Task: estimate the DFT-PBE result for the Bi_Te defect in HgTeWO6 (space group P-421m) (1 in every 4 substituted).
Answer: net spin magnetic moment per cell 0.994 μB and largest atomic spin magnetic moment 0.091 μB

Task: estimate the mBJ result for N substituting for O (site 3 of 3) in Pb2ZrGeO6 (space group I4mm) (16.7% N).
Answer: net spin magnetic moment per cell 1 μB and largest atomic spin magnetic moment 0.705 μB

Task: estimate the DFT-r2SCAN result for the neutral V_N defect (next to 2 Al and 2 B) in GaAlB2N4 (space group Amm2) (periodic cell with 32 atoms).
Answer: net spin magnetic moment per cell 0.999 μB and largest atomic spin magnetic moment 0.172 μB

Q: What does DFT-PBE give for the Nd_Ce defect in ceria (CeO2) (1 in every 8 substituted)?
A: The net spin magnetic moment per cell is 2 μB and the largest atomic spin magnetic moment is 2.249 μB.

Task: estimate the DFT-r2SCAN result for a neutral Sc vacancy (site 1 of 2) in YSc2InN4 (space group I-4m2) (under -0.75% of biaxial strain in the (001) plane, 40-atom cell) (remark: doubtful: the moment doesn't fit the electron count, so bands are partly filled on this k-mesh).
Answer: net spin magnetic moment per cell 1.63 μB and largest atomic spin magnetic moment 0.408 μB

Q: What does DFT-PBE give for the neutral V_As defect (site 3 of 3) in Ga2PAs (space group C2) (periodic cell with 36 atoms) (remark: doubtful: the moment doesn't fit the electron count, so bands are partly filled on this k-mesh)?
A: The net spin magnetic moment per cell is 0.833 μB and the largest atomic spin magnetic moment is 0.060 μB.

Q: What does DFT-r2SCAN give for the As_S defect in B1 MgS (1 in every 27 substituted)?
A: The net spin magnetic moment per cell is 1 μB and the largest atomic spin magnetic moment is 0.323 μB.

Task: estimate the PBE+D3(BJ) result for the Si_Ga defect in GaAlP2 (space group P3m1) (1 in every 9 substituted) (remark: doubtful).
Answer: net spin magnetic moment per cell 0.010 μB and largest atomic spin magnetic moment 0.001 μB